Compound & Symmetry & Theory & Remark & Energy of mixing from Cu2HgSiS4 and Cu2HgSiSe4 in the I-42m structure [meV/atom] \\
\hline
monoclinic Cu₂HgSiSeS₃ & Cm & MS2 & doubtful: it includes the strain energy of another functional's geometry & 3.609 \\
orthorhombic Cu₂HgSiSe₂S₂ & Fmm2 & MS2 & doubtful: it includes the strain energy of another functional's geometry & 5.579 \\